DFT results

Q: What does AM05 give for SnIrCa (P4/nmm, #129) (at 1.5 GPa)?
A: The density of states within about 0.2 eV of the Fermi level is 0.475 states/eV per atom.

Task: estimate the PBEsol result for Al$_3$Pd$_2$IrY$_3$ (P$\bar{6}$2m, #189).
Answer: density of states within about 0.2 eV of the Fermi level 0.671 states/eV per atom, shear modulus (Hill average) 31.90 GPa, Young's modulus (Hill average) 87.16 GPa, elastic constant C11 139.5 GPa, elastic constant C12 79.16 GPa and elastic constant C13 101.1 GPa

Task: estimate the r2SCAN result for Ag$_2$Ni$_3$Mg (P$\bar{3}$m1, #164).
Answer: density of states within about 0.2 eV of the Fermi level 0.555 states/eV per atom

Task: estimate the LDA result for Al$_4$InAu$_5$ (P4/mmm, #123).
Answer: density of states within about 0.2 eV of the Fermi level 0.329 states/eV per atom

Q: What does r2SCAN give for CdZnCuTi (Pmmm, #47) (on the lattice of TiCuZnAl)?
A: The density of states within about 0.2 eV of the Fermi level is 0.990 states/eV per atom and the mean Fermi velocity is 3.291 10⁵ m/s.

Q: What does rev-vdW-DF2 give for VTaSi$_4$ (Cm, #8) (on the lattice of TaNbSi4)?
A: The density of states within about 0.2 eV of the Fermi level is 0.654 states/eV per atom.

Q: What does r2SCAN give for Nb$_2$B (R3m, #160) (on the lattice of Zr2B)?
A: The density of states within about 0.2 eV of the Fermi level is 0.854 states/eV per atom.

Task: estimate the r²SCAN+D3(BJ) result for GaIr$_2$Hf (I4/mmm, #139) (-1.6% biaxial strain in the (001) plane).
Answer: density of states within about 0.2 eV of the Fermi level 0.236 states/eV per atom, mean Fermi velocity 9.003 10⁵ m/s, energy relative to the unstrained cell 8.716 meV/atom and mean in-plane stress, positive in tension -5.620 GPa